Computed values

Calculations on an ordered monolayer of the thiol C12H23F3S (R-SH → RS* + ½ H2, R = 12,12,12-trifluorododecyl) on adsorbate-free Ir(111) surface (areal density 4.49 nm⁻², 2-molecule supercell) with rev-vdW-DF2 (remark: not checked against measurements) yield a work function of the uncoated surface of 5.78 eV.

With r2SCAN ΔSCF, we obtain for a Ga atom (with a share of the trapped electrons; neighbours O at 1.89, 1.90 and 1.91 Å; nearest metal In at 2.66 Å; 1.63 Å from the defect) at an O vacancy holding one H (charge -1; as H on metal; the missing O was bonded to 1 In, 1 Ga and 2 Zn; nearest metals In at 1.6 Å, Ga at 1.6 Å, Zn at 2.5 Å, Ga at 2.9 Å and Zn at 2.9 Å) in a-In–Ga–Zn–O with cation ratio In:Ga:Zn = 1:1:2 (remark: not checked against measurements; a learned potential made the glass; metals trap two of the electrons, and in HSE06 such forms are almost never as stable as charge +1; without the cell's charged background, about 0.2 eV higher per unit of positive charge) a core-level Ga 2p binding-energy shift (relative to its element's mean in the defect-free film) of -0.57 eV.